SrCd2ZnF8 (No. 2) | DFT-r2SCAN | r2SCAN band gap before spin-orbit correction: 4.25 eV
Sr3Al2TiO8 (P-3m1) | DFT-r2SCAN | r2SCAN band gap before spin-orbit correction: 2.88 eV
Fr2NaRhF6 (No. 225) | DFT-r2SCAN | r2SCAN band gap before spin-orbit correction: 2.51 eV
CaLaON (No. 123) | DFT-r2SCAN | r2SCAN band gap before spin-orbit correction: 0.44 eV
BaSiF6 (No. 166) | DFT-r2SCAN | r2SCAN band gap before spin-orbit correction: 8.44 eV
C14H12F2N4S2 (No. 2) | DFT-r2SCAN | r2SCAN band gap before spin-orbit correction: 3.11 eV
Rb4GaBr5 (No. 79) | DFT-r2SCAN | r2SCAN band gap before spin-orbit correction: 3.91 eV
Na2GeS3 (P21/c) | DFT-r2SCAN | r2SCAN band gap before spin-orbit correction: 3.05 eV